Simulation summary

Fe5Si2B (I4/mcm), (110) surface, ending in Fe2Si2 over 2 Fe and, on the other side, ending in 2 Fe over Si
functional: r2SCAN meta-GGA
mean surface energy γ: 2.39 J/m²
mean tensile surface stress averaged over in-plane directions: 2.5 N/m

PtUGe (#44), (101) surface, outermost layer 2 Ge, subsurface 2 Pt and, on the other side, outermost layer U, subsurface U and 2 Pt
functional: r2SCAN meta-GGA
mean surface energy γ: 1.68 J/m²
mean tensile surface stress averaged over in-plane directions: 1.1 N/m